First-principles data

Calculations on C2K2Pd (P-3m1, no. 164) with HSE yield an enthalpy of formation of -0.04 eV atom⁻¹. Calculations on the (111) surface plane of Ga2Nb3 (P4/mbm, no. 127) with r²SCAN yield a workfunction of 4.26 eV.